* hexagonal Al3 Cu1 Ni1 Pt1 Zr3 (#174): WC DOS near E_F (about ±0.2 eV) 0.552 states/eV per atom
* Ti4Mo (R-3m): DFT (PBEsol) average volume per atom 16.2 Å^3/atom
* Mo2SSe2Te (P3m1), +2% biaxial strain in the (0001) plane: r2SCAN+rVV10 lattice strain perpendicular to the (0001) planes -0.934 %
* trigonal ordered SnS1.5Te0.5 (#156), +3% strain along [1-100], no Poisson relaxation: rev-vdW-DF2 DOS near E_F (about ±0.2 eV) 0.254 states/eV per atom, strain energy 5.376 meV atom⁻¹, stress along the uniaxial loading direction (positive for tension) 2.286 GPa
* orthorhombic ordered K0.2Na0.8Cl (#71): vdW-DF-cx calculated band gap E_g 5.12 eV
* orthorhombic C1 N2 Nb3 W1 (#44): RPA@r2SCAN E_form -0.72 eV/atom
* orthorhombic Ag1 Hf1 S4 Sc1 (#74), -3% strain applied along the [010] axis: HSE06 hybrid DFT calculated direct band gap 1.690 eV, strain energy 4.330 meV atom⁻¹, stress along the uniaxial loading direction (positive for tension) -2.056 GPa
* hexagonal Sn1 Zr2 (#194): OFR2 total energy with respect to the I4/mcm structure -41.04 meV atom⁻¹
* orthorhombic Hg5 Se4 Sn1 Te2 (#25): PET-MAD-S 1.6 (machine-learned potential) (remark: without LO-TO splitting) highest Γ-point phonon frequency 148 cm-1
* monoclinic Ba1 O8 P2 Si1 (#12): HSE06 hybrid DFT unit-cell edge length a 7.966 Å, b 4.954 Å, unit-cell parameter c 7.665 Å, volumetric mass density 3.912 g/cc, nearest-neighbor distance averaged over all atoms 1.643 Å, conventional unit cell angle β 94.15 deg
* rhombohedral Cu4 Fe3 (#146), lattice parameters set to Fe3Ni4 values: PBEsol+DMFT largest persistent d-electron local moment in the paramagnet 1.924 Bohr magnetons, largest instantaneous d-electron local moment 2.407 Bohr magnetons, mass enhancement m*/m 4.542
* tetragonal Ge1 Li2 Se4 Sr1 (#121), at 2 GPa: SCAN effective mass of electrons 0.37 m0